Computed values

PBEsol predicts that ordered SrHf0.5Zr0.5O3 [I4/m] (+0.8% biaxial strain in the (001) plane) has a lattice strain perpendicular to the (001) planes of -0.392 %.

PET-MAD-S 1.6 (machine-learned potential) gives Pb2SnCd2Se5 [R3m] a mean atomic volume of 26 Å³/atom.

PBEsol predicts that Fe2MnNi [R-3m] (remark: doubtful) has a formation energy of 0.0 eV per atom.

Experimentally, Si3N4 (amorphous) has a static permittivity of 7 (low-frequency). PBE predicts that willemite-II Si3N4 [I-43d] has a low-frequency dielectric constant of 9.

PW91 predicts that L12 Pd3Au (-1% biaxial strain in the (110) plane) (remark: doubtful) has a mean magnitude of the group velocity on the Fermi surface of 2.490 10⁵ m/s.

PBEsol gives Pd2AgLi [Fm-3m] (on the lattice of Pd2AgCu) (remark: doubtful) a mean density of states in a window of roughly ±0.2 eV centred on EF of 0.357 states/eV per atom.

PET-OMat-S+D3(BJ) (machine-learned potential) predicts that HfSSe [P2/m] (+1% uniaxial strain along [001], other dimensions held) (remark: without LO-TO splitting) has a highest phonon wavenumber at q = 0 (without LO–TO splitting) of 314 cm⁻¹.

LDA gives Ba2Zr2Ni3O8 [I4/mmm] a mean density of states in a window of roughly ±0.4 eV centred on EF of 0.514 states/eV per atom.